Simulation summary

Task: estimate the DFT-HSE06 result for CsCl-type ScAu (structure optimized with r2SCAN) (remark: the lattice has imaginary phonons at 295 K in one or more functionals).
Answer: vF (Fermi-surface average) 8.58 ×10⁵ m/s

Q: What does DFT-r2SCAN give for HfPtGa in P-62c (r2SCAN structure)?
A: The vF (Fermi-surface average) is 2.76 ×10⁵ m/s.

Q: What does DFT-PBEsol give for Y₂Au₂Sn in P4₂/mnm (structure optimized with r2SCAN)?
A: The vF (Fermi-surface average) is 5.34 ×10⁵ m/s.

Task: estimate the r2SCAN with spin–orbit coupling result for B20 RhSi (structure optimized with r2SCAN).
Answer: vF (Fermi-surface average) 3.30 ×10⁵ m/s

Task: estimate the DFT-r2SCAN result for beta-YAl₃ (structure optimized with r2SCAN).
Answer: vF (Fermi-surface average) 6.77 ×10⁵ m/s

Task: estimate the DFT-PBEsol result for SrAl2Ge2 in P-3m1 (r2SCAN structure) (remark: it has a gap, or nearly one, in some functional, so may be no metal).
Answer: vF (Fermi-surface average) 5.04 ×10⁵ m/s

Task: estimate the LAK result for ZrRhGa in P6̄2m (structure optimized with r2SCAN).
Answer: vF (Fermi-surface average) 4.02 ×10⁵ m/s

Task: estimate the r2SCAN with spin–orbit coupling result for LuAu₂ in I4/mmm (structure optimized with r2SCAN).
Answer: vF (Fermi-surface average) 8.29 ×10⁵ m/s

Q: What does LAK give for LaNiSn₂ in Cmcm (r2SCAN-optimized geometry with lattice parameters a < c < b)?
A: The vF (Fermi-surface average) is 6.03 ×10⁵ m/s.

Task: estimate the DFT-r2SCAN result for Tl in P63/mmc (r2SCAN structure).
Answer: vF (Fermi-surface average) 13.1 ×10⁵ m/s

Task: estimate the DFT-r2SCAN result for MoRhP in Pnma (r²SCAN meta-GGA geometry, axes labelled c, a, b from longest to shortest).
Answer: vF (Fermi-surface average) 3.09 ×10⁵ m/s

Task: estimate the r2SCAN with spin–orbit coupling result for D022 Al₃Ta (structure optimized with r2SCAN).
Answer: vF (Fermi-surface average) 3.81 ×10⁵ m/s